tetragonal AlAs$_3$Ga$_4$P$_2$(100) surface [#119], 7.9 Å film; PBEsol; ionization energy 5.18 eV
SnGe2Te3 [Cm], In substituting for Sn, 1 in 4; vdW-DF2 (remark: doubtful: it includes the strain energy of another functional's geometry); substitutional energy 0.37 eV
PdSe2 [Pa-3], S substituting for Se, 1 in 16; r2SCAN; near-Fermi-level density of states (DOS, window half-width ≈ 0.4 eV) 0.551 states/eV per atom
orthorhombic Lu$_2$N$_3$Y(010) surface [#71], 4.8 Å film; HSE06; electron affinity χ 1.79 eV
Na6Cl5Br [P2/m], neutral Na vacancy (site 3 of 4), 24-atom cell; RPBE; total spin magnetic moment of the cell 1 μB; maximum local spin moment 0.157 μB
V3B2 [P4/mbm], Ti substituting for V (6-fold site), 1 in 18; r2SCAN; near-Fermi-level density of states (DOS, window half-width ≈ 0.4 eV) 0.408 states/eV per atom
rutile tin(IV) oxide(001) surface [#136], 8.0 Å film; PBE0@PBE; theoretical energy band gap 2.95 eV; vs lab value: SnO2 (P42/mnm): band gap 3.5 eV (n-type electrode)
trigonal CSi$_3$(11-20) surface [#156], 6.7 Å film; MACE-MPA-0 (machine-learned potential); γ$_{surf}$ 0.91 J/m²
rhombohedral NaNbO$_3$ (sodium metaniobate) [#161], (11-20) slab, 5.5 Å film; PBEsol; γ$_{surf}$ 0.76 J/m²
θ-aluminum(III) oxide(001) surface, 11.0 Å film; PBEsol; electron affinity χ 4.06 eV; vs lab value: Al2O3 (amorphous): electron affinity 3 eV
EuGe2-type calcium disilicide(11-20) surface, 3.9 Å film; LDA (remark: doubtful: it includes the strain energy of another functional's geometry); γ$_{surf}$ 1.08 J/m²
orthorhombic NiSiTi(001) surface [#62], 7.0 Å film; LDA (remark: doubtful: it includes the strain energy of another functional's geometry); γ$_{surf}$ 3.08 J/m²
Nb, (110) film, about 9 Å thick, with W for the outermost Nb; PBEsol; workfunction 4.77 eV
monoclinic Al$_2$BGaN$_2$P$_2$ [#6]; PBEsol; B$_0$ 142 GPa
tetragonal O$_2$PbSn [#99], isolated sheet, 2 layers; rev-vdW-DF2 (remark: doubtful); ionization energy 5.61 eV
Mg2CdZnO4 [P3m1], neutral Cd vacancy, 32-atom cell, from the pure elements; PBE+D3(BJ) (remark: doubtful: it includes the strain energy of another functional's geometry); ΔE$_f$ 4.76 eV
tellurium-I, neutral fluorine interstitial (F$_\text{i}$), 27-atom cell, from the pure elements; PET-MAD-S 1.6 (machine-learned potential); ΔE$_f$ -1.70 eV
trigonal Ge$_6$SiSn [#156], aluminum at the tin position (AlSn), 1 in 4; r2SCAN (remark: doubtful); near-Fermi-level density of states (DOS, window half-width ≈ 0.4 eV) 0.075 states/eV per atom
zinc blende gallium bismide, indium at the gallium position (InGa), 1 in 16; MACE-MPA-0 (machine-learned potential); substitutional energy 0.09 eV
In4TeSe2S [Pm]; PBE+D3(BJ) (remark: without LO-TO splitting); highest-frequency Γ mode without LO–TO splitting 272 cm⁻¹
Mo4TeSeS6, sheet; RPBE; electron band mass 0.68 m₀
Mg2SSe [R3m], (11-20) surface, 14.2 Å film; LDA; average nearest-neighbor distance ⟨d$_{NN}$⟩ 2.426 Å; slab thickness d between the centres of the outermost atoms 12.73 Å; shortest interatomic distance 2.341 Å
GeSb2Se4, neutral Se-on-Ge antisite in a sheet, 28-atom cell, from the pure elements; vdW-DF-C09 (remark: doubtful: it includes the strain energy of another functional's geometry); ΔE$_f$ 1.18 eV
rhombohedral Al$_3$InO$_6$ [#146]; PBE (remark: doubtful); hole effective mass (harmonic mean over directions) 2.496 m₀
orthorhombic CNNb$_2$(100) surface [#44], 6.0 Å film; r2SCAN; workfunction 4.00 eV
trigonal As$_2$Ga$_3$P [#156], neutral gallium-site vacancy (VGa) (next to 1 As and 3 P), under +0.5% of biaxial strain in the (0001) plane ({111} on the underlying cubic axes), 24-atom cell, from the pure elements; r2SCAN (remark: doubtful: it includes the strain energy of another functional's geometry); ΔE$_f$ 4.40 eV
monoclinic Ge$_3$N$_8$Si$_3$ [#6], oxygen at the nitrogen position (ON) (site 4 of 8), 12.5% O; PBEsol; total spin magnetic moment of the cell 0.999 μB; maximum local spin moment 0.317 μB
tetragonal LiAl (lithium aluminide) [#141], neutral aluminum-site vacancy (VAl), under -0.75% of biaxial strain in the (001) plane, 32-atom cell; r2SCAN (remark: doubtful: the k-mesh, or the interpolation on it, may be too coarse); near-Fermi-level density of states (DOS, window half-width ≈ 0.4 eV) 0.162 states/eV per atom
rhombohedral Al$_3$GaO$_6$ [#148], lead at the gallium position (PbGa), 1 in 4; PBE; cell length a 5.011 Å; c lattice constant 13.82 Å; mean distance between the dopant and its 6 nearest neighbours 2.266 Å; volume change per atom 4.379 %
GeO2, (001) film, about 11 Å thick; r2SCAN; ionization energy 8.49 eV
rhombohedral CaF$_2$HfO$_2$(11-20) surface [#160], 3.7 Å film; PBEsol; electron affinity χ 1.56 eV
hexagonal C$_2$N$_2$Nb$_3$Ti [#187], neutral nitrogen-site vacancy (VN), 32-atom cell; r2SCAN; near-Fermi-level density of states (DOS, window half-width ≈ 0.4 eV) 0.403 states/eV per atom